Calculations on ScCoC2 (Cc) with DFT-r2SCAN yield a mean atomic volume of 10.7 Å3/atom.
With DFT-r2SCAN, we obtain for TlVF6 (P42/mcm) a mean atomic volume of 16.8 Å3/atom.
With DFT-r2SCAN, we obtain for Lu3Pt3AlSi2 (P-62m) a mean atomic volume of 17.6 Å3/atom.
With DFT-r2SCAN, we obtain for NiIn2Sn (P4/nmm) (spin-paired calculation) a formation energy of -0.12 eV per atom.
With DFT-r2SCAN, we obtain for Rb2CuP (Cmcm) a net magnetization of 0.00 μB/atom.
With DFT-r2SCAN, we obtain for Pr2Fe2O3Se2 (I4/mmm) a mean atomic volume of 17.1 Å3/atom.
Calculations on Mn3Ni3GeAs2 (P3m1) with DFT-r2SCAN yield a site magnetic moment (max.) of 3.72 Bohr magnetons, a spontaneous magnetization of 1.00 T, a magnitude of the spin polarisation P at the Fermi energy of 53 % and a min(E_non-FM) − E_FM of 38 meV per magnetic atom.
Calculations on cadmium telluride (P63/mmc) with r2SCAN+rVV10 yield a density ρ of 7.13 g/cm³, an atomization energy per atom of 2.29 eV per atom and a DOS(E_F) of 0.192 per eV per atom. Experiment gives CdTe (F-43m) a cohesive energy of 97 kcal/mol. Experiment gives CdTe (cubic, F-43m) a density of 5.86 g/cm³.
With r2SCAN+U, we obtain for Ag3CoF6 (C2/m) a formation energy of -1.59 eV per atom.
With r2SCAN+U, we obtain for SrFe2O4 (Cmmm) a calculated minimum vertical gap between the valence and conduction bands of 2.46 eV.
Calculations on Ca4Cu3Zn2P5 (P63/mmc) with DFT-r2SCAN yield a bulk elastic modulus of 79 GPa.
With r2SCAN+rVV10, we obtain for Rb3YCl6 (P21/c) a calculated bandgap of 5.86 eV.
With DFT-r2SCAN, we obtain for Ca3PbHfO6 (R-3c) a mean atomic volume of 14.3 Å3/atom.
Calculations on Sr2YBiO6 (Fm-3m) with DFT-PBE yield a formation energy of -2.33 eV per atom.
With PBE0, we obtain for LuInF6 (Fm-3m) a calculated bandgap of 8.72 eV.
Calculations on BaMn2Sn2 (I4/mmm) with DFT-r2SCAN yield a mean atomic volume of 26.6 Å3/atom.
With DFT-PBE, we obtain for GdPt2 (Fd-3m) a rigidity modulus of 72.8 GPa and a tensile modulus of 189 GPa.
With r2SCAN+U, we obtain for NaCrPO4 (Fdd2) a mean atomic volume of 11.4 Å3/atom.
With DFT-r2SCAN, we obtain for Ti3W2C3N2 (I4/mmm) a net magnetization of 0.00 μB/atom.
Calculations on CsCrS2 (R-3m) (start: HSE06) with G₀W₀@HSE06 yield an E_g (G0W0/HSE06) of 3.09 eV, a G0W0/HSE06 lowest spin-allowed direct bandgap of 3.28 eV, an energy separation between spin-up and spin-down conduction band minima from one-shot GW on HSE06 of 0.12 eV and a VBM exchange splitting ΔE_ex (G₀W₀/HSE06) of 0.17 eV.
Calculations on strontianite (SrCO3) (Pnma) with DFT-HSE06 yield a formation energy of -2.37 eV per atom. In experiments on it, the formation enthalpy is -1220.1 kJ/mol (298 K).
With DFT-r2SCAN, we obtain for ZrP2 (Pnma) a net magnetization of 0.00 μB/atom.
With DFT-r2SCAN, we obtain for BaPtSn (P63/mmc) a mean atomic volume of 30.3 Å3/atom.
Calculations on LiFeSe2 (P3m1) with DFT-r2SCAN yield a net magnetization of 0.00 μB/atom.